Simulation summary

Interstitial carbon atom at the 1/2⟨111⟩ edge dislocation in Ta in Im-3m (b = 1/2⟨111⟩, line direction ⟨112⟩, slip plane (110), defect spacing of 8.0 Å along the line) was studied in GGA-PBEsol, where its distance from C to its nearest atom (in the bulk) equals 2.04 Å and its Löwdin charge of C (in the bulk) equals -0.66 e.

In-site C at the 30° P-core Shockley partial in indium phosphide InP in F-43m (Burgers vector 1/6⟨112⟩, line along ⟨110⟩, glide plane (111), core structure: glide set, with its core atoms paired along the line, one defect per 16.7 Å of line) was studied in r²SCAN, where its distance from C to its nearest atom (in the bulk, charge +1) equals 1.99 Å and its Löwdin charge of C (in the bulk, charge +1) equals -0.42 e.

Within r²SCAN, C on Ga's site at the As core of the 90° Shockley partial in GaAs in F-43m (Burgers vector 1/6⟨112⟩, line along ⟨110⟩, glide plane (111), core structure: glide set, with the double-period reconstruction, one defect per 16.0 Å of line) is found to have a distance from C to its nearest atom (at the core, charge -1) of 2.02 Å, a Löwdin charge of C (at the core, charge -1) of -0.50 e, a distance of its best site from the core's centre (charge -1) of 4.3 Å and an excess Voronoi volume of its best site in the clean core (charge -1) of -2.2 %.

Interstitial C at the 1/2⟨110⟩ 60° dislocation in Rh in Fm-3m (Burgers vector 1/2⟨110⟩, line along ⟨110⟩, glide plane (111), one defect per 8.0 Å of line) was studied in GGA-PBEsol, where its distance from C to its nearest atom (at the core) equals 1.98 Å, its Löwdin charge of C (at the core) equals -0.60 e, its distance of its best site from the core's centre equals 4.9 Å and its excess Voronoi volume of its best site in the clean core equals 5.6 %.

Within r²SCAN, substitutional C on the Si site at the 30° Shockley partial dislocation in Si in Fd-3m (Burgers vector 1/6⟨112⟩, line along ⟨110⟩, glide plane (111), core structure: glide set, with its core atoms paired along the line, one defect per 15.4 Å of line) is found to have a distance from C to its nearest atom (at the core, charge 0) of 1.96 Å, a Löwdin charge of C (at the core, charge 0) of -0.80 e, a distance of its best site from the core's centre (charge 0) of 4.0 Å and an excess Voronoi volume of its best site in the clean core (charge 0) of -5.0 %.

Within r²SCAN, C on Si's site at the antiphase boundary on (110) in SiC in F-43m (after sliding sideways from the ideal structure, charge 0) is found to have a distance from C to its nearest atom (on the site nearest the fault plane) of 1.663 Å, a distance from C to its nearest atom (far from the fault) of 1.682 Å and a relaxation volume (far from the fault) of -9.6 Å³.

Within GGA-PBEsol, carbon interstitial at a screw dislocation with Burgers vector b = 1/2⟨111⟩ in Mo in Im-3m (Burgers vector b = 1/2⟨111⟩, ξ = ⟨111⟩, linear defect density of 1 per 8.1 Å) is found to have a distance from C to its nearest atom (in the bulk) of 1.95 Å and a Löwdin charge of C (in the bulk) of -0.71 e.